Calculated properties

formula & symmetry & case & functional & remark & result \\
\hline
reaction Nb(CH3)3Cl2(g) + 6 SiH3Cl(g) → NbSi2(s) + 3 SiH2Cl2(g) + SiCl2(g) + 9/2 H2(g) + 3 CH4(g) & - & - & r²SCAN+rVV10//rev-vdW-DF2 & this method missed its lab check, putting depositions too far uphill & reaction energy (electronic) -3.34 eV; reaction free energy at 200 °C with each gas at 1 bar -5.42 eV; reaction free energy at 300 °C with each gas at 1 bar -5.85 eV; reaction free energy at 400 °C with each gas at 1 bar -6.28 eV \\
the aqueous cleavage of the Si-O bond of Si(OSiH3)2(CH3)-OSiH3 (a cluster model of a low-k organosilicate) by water (helped by HF) & - & 3 further explicit waters, etchant at 1 mol/L, direct path with no adduct & LC-ωPBE-D3(BJ)/SMD//B3LYP-D4 & this method missed its lab check & Gibbs energy of activation at 25 °C taken as the largest increase from the reactants or any preceding minimum 100.6 kJ mol⁻¹; lg(k/s⁻¹) per bond from Eyring theory at 25 °C and c(etchant) = 1 mol/L -4.8 \\
α-quartz SiO2 & P3221 & interstitial Si, charge +3, spin 1/2, about C1 symmetry, nucleus: O with 2 Si at 1.62 to 1.65 Å, 2.53 Å from the atom with the most spin & PBEsol on HSE06 geometries & this charge is never the stable one & isotropic hyperfine interaction with the oxygen-17 nucleus -97.5 MHz; oxygen-17 anisotropic hyperfine constant b, defined by A∥ = a + 2b -13.2 MHz; ¹⁷O quadrupole coupling constant -4.10 MHz; net unpaired spin inside the atomic Voronoi polyhedron 0.105 electrons \\
SiH$_{2}$ on the (111) surface of nickel & - & - & r²SCAN+rVV10//rev-vdW-DF2 & the same calculation in rev-vdW-DF2 missed its lab check & E$_{form}$ using SiH$_{4}$ gas and H$_{2}$ gas as references -1.48 eV \\
monoclinic hafnium dioxide & P2$_{1}$/c, monoclinic & cobalt replacing hafnium (CoHf), charge 0, spin 5/2, about C1 symmetry, nucleus: Co with 6 O at 1.85 to 2.14 Å, part of the defect and with the most spin & hybrid DFT (HSE06) & transition-metal guests' couplings missed their lab check; a lower, rearranged state exists; the orbital term is left out, and may be large & isotropic hyperfine coupling constant of ⁵⁹Co -134 MHz; ⁵⁹Co dipolar hyperfine term A$_{dip}$ (A$_{∥}$ = A$_{iso}$ + 2A_dip) 36.0 MHz \\
MoNi3 & Pmmn & r2SCAN structure, axes a < c < b & hybrid DFT (HSE06) & - & mean Fermi velocity v$_{F}$ 4.79 ×10⁵ m/s \\
Mg-doped monoclinic ZrO$_{2}$ (P21/c) with Mg on 6.25% of cation sites and charge-compensating vacancies on 3.12% of O sites & - & polar-phase (001) in-plane lattice, ε$_{∥}$ = 0%, this phase in its lowest-energy epitaxial orientation, single quasirandom Zr$_{30}$Mg$_{2}$O$_{62}$ supercell & DFT (r2SCAN) & not checked against measurements & mean strain-clamped static permittivity, electronic plus ionic 19.2; out-of-plane static permittivity at fixed strain, long axis along the film normal and twofold axis in plane 16.6; average high-frequency dielectric constant ε$_{∞}$ 4.72; lowest principal static dielectric constant at constant strain 16.4; ε$_{2}$^S (static, ε$_{1}$^S ≤ ε$_{2}$^S ≤ ε$_{3}$^S, principal values) 20.3; highest principal static relative permittivity at constant strain 20.8 \\
gas-phase dissociative ionization e⁻ + Hhfac → CF3CCHC(O)CF3⁺ (rearranged) + OH + 2 e⁻ & - & parent molecule: hexafluoroacetylacetone (enol) & r²SCAN-D4//ωB97X-D3(BJ) & - & 0 K thermochemical threshold energy 13.41 eV \\
decomposition of surface-bound CFO to surface-bound CO and fluorine adatom on Rh(211) & - & - & rev-vdW-DF2 & this method missed its lab check; the saddle is mainly another motion than the bond's breaking & E$_{TS}$ − E$_{IS}$, with the adsorbed reactant as initial state 0.39 eV \\
gaseous Mo(NtBu) & - & name: (tert-butylimido)molybdenum & ωB97M-V//ωB97X-D3(BJ) & a ground state's spin is unsure & cation relaxation energy (E$_{relaxed}$ − E$_{neutral}$ geometry) -0.01 eV; ΔE for anion relaxation from the neutral equilibrium structure -0.31 eV \\
Cu in place of one Mo atom 2.3 Å below the Mo/Si-terminated tetragonal MoSi2(110) surface & - & - & RPBE on rescaled rev-vdW-DF2 geometries & the same calculation in rev-vdW-DF2 missed its lab check on pure metals & ΔE$_{sub}$ (Cu from Cu(s), Mo to Mo(s)) 2.94 eV; energy change on moving the impurity to this site from an equivalent site 4.6 Å below the surface -0.17 eV \\
the aqueous cleavage of the Si-O bond of Si(CH3)2(OH)-OSiH3 (a cluster model of a low-k organosilicate) by water & - & 3 further explicit waters, in pure water, associative path & PBE0-D3(BJ)/SMD//B3LYP-D4 & this method missed its lab check; in ωB97M-V/SMD it lies below a neighboring minimum, so is no barrier from that side & Gibbs free energy of the first transition state (Si-O bond formation and 2 H transfers) relative to the separated reactants at 25 °C 111.2 kJ mol⁻¹; Gibbs free energy of TS2 (Si–O bond cleavage with 2 H transfers) relative to the separated reactants at 25 °C 124.1 kJ mol⁻¹ \\
a-InZnO (In:Zn = 5:1) & - & O atom (bonded to 4 In; 3.37 Å from the defect) at interstitial H (charge +1; as a hydroxyl; nearest metals In at 2.5 Å, In at 2.6 Å, In at 2.7 Å, In at 2.9 Å and In at 3.0 Å) & DFT (r2SCAN) & such values missed their lab check; a learned potential made the glass & C_Q(¹⁷O) -1.89 MHz; electric-field-gradient (EFG) asymmetry η 0.87 \\
wurtzite GaN & P63mc & vacancy of Ga next to a vacancy of N, charge +3, spin 3/2, about Cs symmetry, nucleus: Ga with 4 N at 1.93 to 1.94 Å, 1.94 Å from the atom with the most spin, mean of 2 alike, the lower in isotropic coupling's size of 2 such & r²SCAN on HSE06 geometries & a state with opposed spins is lower; the ground state is unsure; the isotropic part lacks core polarization; in a test radical the isotropic part was over 25% off the all-electron value & ⁶⁹Ga isotropic hyperfine coupling -35.4 MHz; Ga-69 dipolar hyperfine constant A$_{dip}$ (A∥ = A$_{iso}$ + 2A_dip) 1.21 MHz \\
F-terminated β-Ga$_{2}$O$_{3}$(010) (11.6 F/nm²) & - & reaction Ga* + 3 F* + SiH4(g) → Ga vacancy + GaHF2(g) + SiH3F(g) at a top Ga atom (originally bonded to 3 F and 2 O), surface area of 1.37 nm² per cell & ωB97M-V//r²SCAN+rVV10 & r2SCAN+rVV10 missed its lab check on which materials etch; the surface is metastable, as it has a lower form & ΔE$_{rxn}$ per atom removed (overall reaction) 4.02 eV \\
a-GaZnO (Ga:Zn = 1:5) & - & O atom (bonded to 1 Ga and 3 Zn at 1.83 to 2.30 Å), defect-free quenched configuration #1 & r²SCAN with semicore states & such values missed their lab check; a learned potential made the glass & C_Q(¹⁷O) 2.47 MHz \\
(100)-oriented Si$_{0.5}$Ge$_{0.5}$ in the 2×1 dimer reconstruction with one chemisorbed H at every dimer atom & - & surface Ge atom (bonded to H and 2 Ge, and to C of the adsorbate; 0.1 Å above the adsorbate-free surface's top heavy atom) beside reacted CF2 (inserted into a surface Ge-Si bond), surface coverage 0.82 nm⁻² & HSE06 ΔSCF on r²SCAN+rVV10 geometries & one random arrangement of the alloy; a 3p hole stands in for the 3d one; other products may be lower & Ge 3d5/2 BE (vs. E$_{vac}$ of the adsorbate-free surface, one-point calibration to experiment) 34.12 eV; germanium 3d5/2 core-electron binding energy shift (ΔCEBE) from the same level in the substrate 0.43 eV \\
bare (111) face of copper & - & reaction CoCp2 → Co(C5H5)* + C5H5* (CoCp2 = bis(cyclopentadienyl)cobalt) at a full inhibitor layer of aniline (bound by aniline → C6H6N* + ½ H2; 5.4 per nm²), 1.48 nm² slab cell, gas phase at 10 Pa & transition-state theory on rev-vdW-DF2//r²SCAN+rVV10 & not checked against measurements; a surface atom is drawn up, over an unknown barrier; from a constrained structure, not a true saddle; with estimated vibrations & log10 of the forward rate constant from the adsorbed state (s⁻¹) at 250 °C -25.4 \\
the gas-phase reaction InH2(OH) → InH(OH) + H & - & - & ωB97M-V//PBE0-D3(BJ) & not checked against measurements & bond dissociation enthalpy (BDE) at 298 K 294.1 kJ mol⁻¹; G(products) − G(reactants) at 298 K and 1 bar 260 kJ mol⁻¹; G(products) − G(reactants) at 500 K and 1 bar 236 kJ mol⁻¹; G(products) − G(reactants) at 700 K and 1 bar 212 kJ mol⁻¹ \\
gaseous SiH3Br & - & name: bromosilane & ωB97M-V//ωB97X-D3(BJ) & - & Br 4p character of the orbital vacated on vertical ionization 85 %; H 1s character of the orbital vacated on vertical ionization 13 %; hole-orbital RMS radius (vertical ionisation) 1.6 Å \\
gas-phase reaction cyclo[C(CH(CH3)2)CH2CH2C(CH3)CHCH] → cyclo[C(CH(CH3)2)CHCH2C(CH3)CHCH] + H & - & - & ωB97M-V//PBE0-D3(BJ) & not checked against measurements & enthalpy change for the reaction at 298 K 315.5 kJ mol⁻¹ \\
Ni at the coincidence interface of Mo(110) with β-Si3N4(0001) & - & substituting for Mo 1.2 Å from the interface plane, one solute atom per 1.05 nm², matched at 15:2 surface cells, rotated by 19.5°, Si3N4 strained by 3.6% and 1.5% & DFT (r2SCAN) & not checked against measurements; an idealized interface, with no sites tried inside the Si3N4 & segregation energy ΔE$_{seg}$ from a bulk Mo substitutional site (negative if bound) -1.70 eV \\
amorphous indium gallium zinc oxide with an atomic ratio of In:Ga:Zn = 4:2:3 & - & H atom (of a hydroxyl; nearest O at 0.971 and 1.96 Å; its O has In at 2.08 Å (which has 6 O), In at 2.20 Å (5 O)) at interstitial H (charge +1; as a hydroxyl; nearest metals Ga at 2.4 Å, Zn at 2.5 Å, In at 2.5 Å, Zn at 2.7 Å and In at 2.7 Å) & HSE06 on r²SCAN geometries & such values missed their lab check, which had only other elements; a learned potential made the glass & nuclear quadrupole coupling constant C_Q of ²H 0.273 MHz; electric-field-gradient (EFG) asymmetry η 0.07 \\
single Bi atom on freestanding monolayer h-BN with one B vacancy & - & adsorbed state, 71-atom supercell of the sheet & r²SCAN+rVV10 & - & top filled electronic level, measured from the vacuum level on the side where the atom sits -5.58 eV; energy of the lowest unoccupied state referenced to the atom-side vacuum level -1.42 eV \\
HBr adsorbed on bare AlN(10-10) & - & coverage 1.08 per nm², intact & r²SCAN+rVV10 & at best metastable, as a reacted form is lower in r2SCAN+rVV10 & Q$_{Bader}$(adsorbate), net -0.04 e; change in vacuum level on adsorption -0.63 eV \\
TiAl & P4/mmm & H trapped at a vacancy of Ti, H next to 3 Ti and 2 Al & r²SCAN+rVV10 on rescaled r²SCAN geometries & not checked against measurements; run without spin, though r2SCAN would give the crystal moments & interstitial H–vacancy binding energy without zero-point correction (positive = attractive) 0.23 eV; E$_{b}$(H–vacancy) for interstitial H (positive = bound, incl. r²SCAN ZPE) 0.22 eV \\
Zr-doped Pca21 HfO$_{2}$, 75% of cation sites, with (100)-layered dopants occupying adjacent cation planes in sequence & - & zero stress, Zr$_{24}$Hf$_{8}$O$_{64}$ supercell, homogeneous switching with the polar and spacer layers exchanging roles & HSE06 on r²SCAN+rVV10 geometries & another path to the same state is lower & computed band gap E$_{g}$ (at the transition state) 6.3 eV \\
tetragonal tungsten silicide (WSi$_{2}$) & I4/mmm, tetragonal & germanium replacing tungsten (GeW) & DFT (r2SCAN) & not checked against measurements & formation energy relative to the most stable Ge site in the extreme W-rich limit, where a native defect has zero formation energy 9.05 eV; formation energy relative to the most stable Ge site in the extreme Si-rich limit, where a native defect has zero formation energy 0.79 eV; formation energy relative to the most stable Ge site, at the midpoint of the chemical potential range 4.92 eV \\
bare (0001) face of ruthenium & - & reaction HfCpCl3 → C5H4Cl3Hf* + H* (by C-H scission; HfCpCl3 = trichloro(cyclopentadienyl)hafnium), A = 1.01 nm² per cell & rev-vdW-DF2//r²SCAN+rVV10 & r2SCAN+rVV10 missed its lab check on barriers & saddle-point energy relative to the isolated reactants -1.97 eV \\
a-InGaO (In:Ga = 1:2) & - & In atom (bonded to 5 O at 2.05 to 2.26 Å), defect-free quenched configuration #1 & LAK on r²SCAN geometries & such values missed their lab check, which had only other elements; a learned potential made the glass & C_Q(¹¹⁵In) 271 MHz \\
Ir(CH$_{2}$CHCH$_{2}$)$_{2}$_ads + H_ads → Ir(CH$_{2}$CHCH$_{2}$)_ads + CH$_{3}$CHCH$_{2}$_ads over IrSi(011) with Si termination (cell axes b < a < c) & - & - & harmonic transition-state theory on rev-vdW-DF2 & this method missed its lab check on barriers; the saddle is only one stage's, and another may be higher; DFT didn't follow the whole path & lg(k$_{f}$/s⁻¹) at 200 °C, site-normalised, unit coverages 2.2; lg(k$_{f}$/s⁻¹) at 300 °C, site-normalised, unit coverages 4.4; lg(k$_{f}$/s⁻¹) at 400 °C, site-normalised, unit coverages 5.9; log₁₀(k_−1/s⁻¹), reverse step, per site with θ = 1 for each reacting adsorbate, T = 300 °C 0.3 \\
*H$_{2}$O + *O → 2 *OH over RhAl(110) (Al/Rh-terminated) & - & - & RPBE//rev-vdW-DF2 & not checked against measurements & energy of reaction with all species adsorbed separately -0.06 eV \\